{"compound": "spinel MgGa2O4", "space_group": "Fd-3m", "method": "BEEF-vdW", "atomic volume [Å³ per atom]": 10.8}
{"compound": "ZrPtSe3Te", "space_group": "P3m1", "method": "r2SCAN+rVV10", "atomic volume [Å³ per atom]": 24.9}
{"compound": "Sr3SSe2", "space_group": "P-3m1", "system": "at 0.5 GPa", "method": "r2SCAN+D3(BJ)", "atomic volume [Å³ per atom]": 28.9}
{"compound": "InGeGaTe3", "space_group": "I4mm", "system": "+2% biaxial strain in the (100) plane", "method": "r2SCAN+SOC", "atomic volume [Å³ per atom]": 29.0}
{"compound": "Zn2Pb2Bi3As", "space_group": "C2", "method": "SG4", "atomic volume [Å³ per atom]": 32.5}
{"compound": "ZrCuAl2", "space_group": "P4/mmm", "method": "HSE06", "atomic volume [Å³ per atom]": 16.4}
{"compound": "CuNiZn2", "space_group": "P4/mmm", "method": "HSE06", "atomic volume [Å³ per atom]": 12.4}
{"compound": "PdNi2Ge4", "space_group": "R-3m", "system": "+3% isotropic strain within the (0001) plane", "method": "r2SCAN+rVV10", "atomic volume [Å³ per atom]": 15.7}